DFT results

compound  case  functional  remark  average length of the stretching bonds [Å]
SiO$_{2}$(101) (α-cristobalite, 4.9 single silanols/nm²)  band of the Ge-O stretch of OH bonded to Ge (mixed with the motion of the slab's own bonds; the lower in wavenumber of 2 such; one mode per cell) at the reacting site after the step Ge-O-H* + Hf(NMe2)4 → Ge-O-Hf(NMe2)3* + HNMe2 (earlier: GeCl4 binds at O-H and loses Cl as HCl, then H2O replaces the grafted group's Cl with OH, releasing HCl (three times)), 1.6 nm² cell  rev-vdW-DF2  the product may have lower forms  1.781